Crystal, Case, Method, Remark, "E_onset (O K-edge, σ = 0.25 Mb) [eV]", O K-edge XAS centroid (528–548 eV) [eV], Energy position of peak 1 of 3 in the O K-edge X-ray absorption near-edge structure [eV], Energy of the 2nd of 3 maxima in the oxygen K-edge X-ray absorption spectrum [eV], Energy of the 3rd of 3 absorption maxima at the oxygen K edge [eV]
a-InGaZnO (In:Ga:Zn = 1:3:6), "O atom (neighbours Ga at 1.83 Å (which has 4 O), Zn at 1.85 Å (3 O), Zn at 2.01 Å (4 O); 2.59 Å from the defect) at an O vacancy (charge 0; the missing O was bonded to 2 Ga and 1 Zn; nearest metals Ga at 1.5 Å, Ga at 1.6 Å, Zn at 2.4 Å, Ga at 3.3 Å and Zn at 3.5 Å), broadened by 1 eV, energy scale aligned to the experimental peak of ZnO", LAK with a full core hole on r2SCAN geometries, such values missed their lab check; a learned potential made the glass, 531.83, 538.75, 534.6, 537.8, 543.6